Computed values

| Compound | Symmetry | Case | Functional | Remark | Result |
|---|---|---|---|---|---|
| reaction 3 MoO2F2(g) + 4 CH3CH2OH(g) → Mo(s) + 2 MoOF3(g) + 8 CO(g) + 12 H2(g) | - | - | r2SCAN+rVV10//rev-vdW-DF2 | this method missed its lab check, putting depositions too far uphill | electronic energy of reaction 17.95 eV; thermodynamic driving force as ΔG of reaction at 200 °C, each gas at 1 bar 5.44 eV; thermodynamic driving force as ΔG of reaction at 300 °C, each gas at 1 bar 3.42 eV; thermodynamic driving force as ΔG of reaction at 400 °C, each gas at 1 bar 1.38 eV |
| CH<sub>3</sub>C(O)O adsorbed on the Ni(111) surface | - | - | rev-vdW-DF2 | this method missed its lab check | energy of formation from CH<sub>4</sub>(g), H<sub>2</sub>O(g) and H<sub>2</sub>(g) 1.43 eV |
| gas-phase dissociative electron attachment e⁻ + ZnMe(SMe) → ZnMe + SMe⁻ | - | - | CCSD(T)//ωB97X-D3(BJ) | not checked against measurements | thermochemical threshold E<sub>th</sub>(0 K) 1.68 eV |
| gaseous Cu(acac)(PF3) | - | name: (acetylacetonato)(trifluorophosphine)copper | binary-encounter-Bethe (BEB) theory on Hartree-Fock orbitals with an ωB97M-V threshold | not checked against measurements; Hartree-Fock's electronic state may differ from DFT's | maximum total electron-impact ionization cross section 20.4 Å²; electron energy E<sub>max</sub> at peak ionization cross section 102 eV |
| isolated In adatom on graphene | - | unreacted with the surface | PBEsol | the same calculation in r2SCAN+rVV10 missed its lab check | energy released on adsorbing a free atom from vacuum (positive if exothermic) 0.96 eV |
| isolated slab with 6 metal-atom layers built from bulk ferroelectric Pca21 ZrO<sub>2</sub> in the (001) orientation | - | polar axis c, 1×2 cell, with 1 × (OH⁻ added on the positive face and H⁺ added on the negative face) per 53 Å² cell | r2SCAN+rVV10 | not checked against measurements | mean d(M–O_2c) at the P⁻ surface 1.98 Å; mean QTAIM charge of O coordinated by 2 cations at the negative-polarization surface -1.24 e; mean d(M–O_3c) at the P⁻ surface 2.15 Å; mean QTAIM charge of O coordinated by 3 cations at the negative-polarization surface -1.35 e; mean d(M–O_4c) at the P⁻ surface 2.24 Å; mean QTAIM charge of O coordinated by 4 cations at the negative-polarization surface -1.38 e |
| O vacancy in amorphous In–Ga–Zn–O with a cation ratio In:Ga:Zn of 2:1:2 | - | 161-atom sample no. 2 | HSE06 | a learned potential made the glass; not checked against measurements | long-range migration barrier from the lowest-energy site, charge state +2 1.40 eV |
| non-crystalline In–Ga–Zn oxide with [In]:[Ga]:[Zn] = 1:1:2 | - | O atom (neighbours Ga at 1.87 Å (which has 4 O), Zn at 1.95 Å (4 O), Zn at 2.06 Å (4 O), Zn at 2.31 Å (4 O); 2.41 Å from the defect) at interstitial H (charge 0; as H on metal; nearest metals Zn at 1.7 Å, In at 2.2 Å, Zn at 2.4 Å, Zn at 2.6 Å and Zn at 3.2 Å) | LAK on r2SCAN geometries | a learned potential made the glass; the structure isn't a minimum in HSE06; this form is never the stable one in HSE06 | ¹⁷O isotropic hyperfine coupling constant -49.7 MHz; smallest-magnitude principal component of the oxygen-17 hyperfine interaction -29.3 MHz; intermediate-magnitude principal value of the ¹⁷O hyperfine tensor -29.6 MHz; largest-magnitude ¹⁷O A-tensor principal component -90.4 MHz |
| dimerized Si(100)-(2×1) surface saturated with one H atom per dimer atom | - | reaction Si-H* + Hf(NMe2)4 → Si-NMe2* + HfH(NMe2)3 (Hf(NMe2)4 = tetrakis(dimethylamido)hafnium) at a full inhibitor layer of butylphosphonic acid (bound by BuPO3H2 + H* → PC4H10O3* + H2; 5.1 per nm²), 1.18 nm² cell, gas at 10 Pa | transition-state theory on optB88-vdW//r2SCAN+rVV10 | not checked against measurements; a surface atom is drawn up, over an unknown barrier; from a constrained structure, not a true saddle; other bonds change too; with estimated vibrations | log k (base 10, k in s⁻¹) for the surface reaction from the adsorbed state at 250 °C -44.5 |
| gas-phase dissociative electron attachment e⁻ + InMe3(thf) → InMe2(thf)⁻ (as loosely held pieces) + CH3 | - | thf: tetrahydrofuran | PBE0-D3(BJ)//ωB97X-D3(BJ) | not checked against measurements | thermochemical threshold E<sub>th</sub>(0 K) 1.72 eV |
| the aqueous cleavage of the Si-N bond of Si(NH2)F2-NHSiH3 (a cluster model of silicon nitride) by H3PO4 | - | 3 further explicit waters, etchant at 1 mol/L, associative path | r2SCAN-D4/SMD//B3LYP-D4 | this method missed its lab check; the vibrations don't confirm a saddle | ΔG<sub>TS1</sub> relative to the sum of the isolated reactants (Si–O bond making, T = 25 °C) 23.9 kJ/mol |
| reaction Al(N(CH3)2)2(acac)* → Al(N(CH3)2)2* + acac* on Al-terminated θ-CuAl2(001) | - | acac: acetylacetonate | rev-vdW-DF2 | this method puts whole depositions too far uphill; the surface itself rearranges | energy of reaction with all species adsorbed separately -0.04 eV |
| TiO<sub>2</sub>:N,H (rutile, 1 N_O + 1 H_i in 16 f.u.) | - | lowest arrangement found, stress-free, space group Cm, the ideal rutile cell's axes a ≤ b | LDA | the same calculation in r2SCAN+rVV10 missed its lab check; the rutile cell can't hold a distortion that may lower it; undoped rutile TiO2 comes out much too soft | soft phonon frequency for polarization along a 137 cm⁻¹; soft TO mode frequency for E ∥ b 125 cm⁻¹; c-axis soft-mode frequency 128 cm⁻¹; soft-mode share of the a-axis lattice permittivity 0.20; Δε<sub>soft</sub>/ε<sub>ion</sub> along b 0.26; proportion of the ionic dielectric response along c arising from the soft phonon 0.35 |
| gaseous HfCl2(OH)2 | - | name: dichlorodihydroxohafnium | ωB97X-D3(BJ) | - | centre-to-ligand Hf–Cl distance 2.355 Å; centre-to-ligand Hf–O distance 1.902 Å; bond angle ∠(Cl–Hf–Cl) 110 deg; angle Cl-Hf-O 109 deg; bond angle ∠(O–Hf–O) 111 deg |
| RuAl(110) (clean surface) | - | N atom (bonded to N, and to Ru of the surface) of intact adsorbed N2, coverage 1.00 per nm² | r2SCAN ΔSCF on r2SCAN+rVV10 geometries | its lab check passed, but had no case like this | E<sub>B</sub>(N 1s) (E<sub>F</sub> = 0, calibrated to one experimental line) 400.30 eV |
| 2H-WSe<sub>2</sub> | - | Pd<sub>W</sub> | r2SCAN+rVV10 with HSE06 band edges | less sure for a partly filled d or f shell; a charge may not be stable | (-1/-2) CTL above the VBM 1.38 eV; (-1/-2) CTL below the CBM 0.12 eV |
| the reaction CH3NCH* → CH3N* + CH* on Si/Ti-terminated C54-TiSi2(131) (axes a < b < c) | - | - | rev-vdW-DF2 | this method missed its lab check; the surface itself rearranges | energy barrier for the surface reaction from the adsorbed initial state 1.20 eV |
| gas-phase dissociative electron attachment e⁻ + ZrPhCl3 → ZrCl3 + Ph⁻ | - | - | r2SCAN-D4//ωB97X-D3(BJ) | not checked against measurements | thermochemical threshold E<sub>th</sub>(0 K) 2.40 eV |
| gas-phase dissociation CrO2Me2 → Cr(O)Me2 + O | - | - | B2GP-PLYP-D3(BJ)//ωB97X-D3(BJ) | not checked against measurements; the double hybrid and the other functionals disagree; spin-contaminated | bond dissociation energy D_0 6.36 eV |
| gas-phase reaction Ir(allyl)(CO)2 → Ir(allyl)(CO) + CO | - | - | a collision-limit estimate on r2SCAN-D4//PBE0-D3(BJ) | not checked against measurements | upper limit of log10 k∞ (k∞ in s⁻¹) at 200 °C -11.4; upper limit of log10 k∞ (k∞ in s⁻¹) at 300 °C -6.3; upper limit of log10 k∞ (k∞ in s⁻¹) at 400 °C -2.6 |
| gas-phase reaction Sc(iPrCp)3 → Sc(iPrCp)2 + iPrCp | - | - | a collision-limit estimate on r2SCAN-D4//PBE0-D3(BJ) | not checked against measurements | upper limit of log10 k∞ (k∞ in s⁻¹) at 200 °C -9.1; upper limit of log10 k∞ (k∞ in s⁻¹) at 300 °C -3.6; upper limit of log10 k∞ (k∞ in s⁻¹) at 400 °C 0.2 |
| gas-phase dissociative ionization e⁻ + Si(NH2)(OMe)3 → Si(NH2)(OMe)2 + OCH3⁺ (rearranged) + 2 e⁻ | - | - | ωB97M-V//ωB97X-D3(BJ) | not checked against measurements | thermochemical threshold E<sub>th</sub>(0 K) 12.49 eV |
| zincblende AlP | F-43m | Na<sub>Al</sub>, charge -2, no free-carrier scattering, 1e20 defects/cm³ | r2SCAN + T-matrix and Boltzmann transport | this method missed its lab check on dopants that give free carriers; the defect's scattering is probably a little low | k<sub>L</sub> (T = 300 K, boundary scattering length 20 nm) 10.2 W m⁻¹ K⁻¹; k<sub>L</sub> (T = 300 K, boundary scattering length 100 nm) 19.3 W m⁻¹ K⁻¹; k<sub>L</sub> (T = 300 K, boundary scattering length 1000 nm) 31.2 W m⁻¹ K⁻¹ |
| ZnO | - | F<sub>O</sub>, charge +1, no free-carrier scattering, 1e20 defects/cm³, 300 K, relaxation-time approximation | r2SCAN + T-matrix and Boltzmann transport | this method missed its lab check on dopants that give free carriers; the defect's scattering is probably a little low | phonon frequency f_50 at 50% of the accumulated κ<sub>ph</sub> 2.0 THz; mean free path below which phonons carry 50% of the heat 140 nm |